Computed values

crystal	symmetry	method	formation energy [eV/atom]
ZnCd$_4$S$_4$Se	P1, No. 1	HSE06 hybrid DFT	-0.8